Computed values

1. LiSnN (P63mc): RPA@r2SCAN E_f -0.25 eV atom⁻¹
2. tetragonal Al2CS (I-42d): optB88-vdW E_f -0.81 eV atom⁻¹
3. monoclinic Pd2Te2SeS (Pm): AM05 E_f -0.30 eV atom⁻¹
4. monoclinic Ca2Ga3Zn (Cm): LDA E_f -0.55 eV atom⁻¹